Calculated properties

When Sn4Ca7BaSe16 (space group No. 12) is calculated with HSEsol, the formation energy is -1.40 eV atom⁻¹. When Ba2W2N5 (space group C2/m) is calculated with r²SCAN, the formation energy is -0.92 eV atom⁻¹. When Al32B (space group Pm-3m) (no spin) is calculated with r²SCAN, the formation energy is 0.04 eV atom⁻¹. We ran rev-vdW-DF2 on Re2HgO8 (space group No. 164) and found that its formation energy is -1.43 eV atom⁻¹.